Computed values

Within r2SCAN, a (11-24) slab of sodium copper telluride NaCuTe in #194 is found to have a γ_surf of 0.40 J/m2.
Within r2SCAN, a (100) slab of monoclinic Ga2S3 in #9 (remark: may be polar) is found to have a γ_surf of 0.58 J/m2.
The (10-11) surface of Na3Sc2Pb3 in P63/mcm was studied in r2SCAN, where its γ_surf equals 0.62 J/m2.
Within r2SCAN, a (100) slab of Ca4GeSiO8 in #216 is found to have a γ_surf of 1.11 J/m2.
Within r2SCAN, a (010) slab of copper beryllium oxide CuBe15O16 in #8 is found to have a γ_surf of 1.40 J/m2.
A (100) slab of Mn4Fe3Al intermetallic in #99 was studied in r2SCAN, where its γ_surf equals 1.94 J/m2.
Within r²SCAN+rVV10, a (0001) slab of yttrium molybdenum oxide Y6MoO12 in #148 is found to have a γ_surf of 1.03 J/m2.
A (1-11) slab of hafnium zirconium oxide Hf3ZrO8 in #1 was studied in r²SCAN+rVV10 (remark: may be polar), where its γ_surf equals 1.90 J/m2.